Crystal & Space group & Functional & Result \\
\hline
La-Co-Al compound LaCoAl5 & P4/mmm, no. 123 & DFT-r2SCAN & La 5d PDOS at EF (states/eV/La atom) 0.38; La 4f PDOS at EF (states/eV/La atom) 0.066; Co 3d PDOS at EF (states/eV/Co atom) 0.47; Al 3p PDOS at EF (states/eV/Al atom) 0.16 \\
Ag-Au-Zn compound Ag2Au3Zn6 & Cmmm, no. 65 & DFT-r2SCAN & nearest-neighbour Au–Zn distance 2.67 Å; nearest-neighbour Ag–Zn distance 2.70 Å; nearest-neighbour Ag–Au distance 2.80 Å \\
BaV2O4(SeO3)2·H2O & P21/c & DFT-r2SCAN & electron density-of-states effective mass 4.1 m_e; effective DOS Nc (T = 300 K) 2.1e+20 cm^-3; gap to the next-higher conduction band 0.00 eV; hole effective mass 11 m_e; hole density-of-states effective mass 11 m_e; 300 K effective density of valence-band states NV 9.2e+20 cm^-3 \\
cesium lead gallium fluoride (CsPbGaF6) & P312, no. 149 & DFT-r2SCAN & electric field gradient (EFG) Vzz at cesium nuclei -4.72 ×10²¹ V/m²; Cs quadrupolar asymmetry parameter ηQ 0.00; absolute value of the nuclear quadrupole coupling constant of cesium 0.391 MHz; Cs NQR frequency ν_NQR (highest line) 0.084 MHz; electric field gradient (EFG) Vzz at lead nuclei 17.8 ×10²¹ V/m²; Pb quadrupolar asymmetry parameter ηQ 0.00 \\
Ti-Nb compound Ti3Nb13 & Amm2, no. 38 & DFT-r2SCAN & R(450 nm) 55 %; R(550 nm) 52 %; R(633 nm) 55 %; R(650 nm) 58 % \\
Sc-Cu-In compound Sc3CuIn2 & P4/mmm, no. 123 & DFT-r2SCAN & volume 20.6 Å^3/atom \\
La3SeS3 & R-3, no. 148 & r2SCAN+rVV10 & nearest-neighbour La–S distance 2.88 Å; nearest-neighbour La–Se distance 3.07 Å \\
rubidium scandium chloride (RbScCl4) & Pbcn, no. 60 & r2SCAN+rVV10 & electron effective mass m* 30.00 m_e \\
Pd4CuSn & C2/m & DFT-r2SCAN & colour parameter L* 81; CIELAB a* 1; b* (CIELAB color) 5; CIELAB chroma 5 \\
Y4GeSbSe2 & P2/m & r2SCAN+rVV10 & formation enthalpy -1.70 eV per atom \\
RbMnMo2O8 & C2/m & r2SCAN+U & electron effective mass me* along the b direction 13 m_e; electron mass parallel to the a-axis 27 m_e \\
tungsten aluminum boride (W2AlB2) & P4/mbm, no. 127 & DFT-r2SCAN & W 5d PDOS at EF (states/eV/W atom) 0.72; Al 3p PDOS at EF (states/eV/Al atom) 0.081; B 2p PDOS at EF (states/eV/B atom) 0.061 \\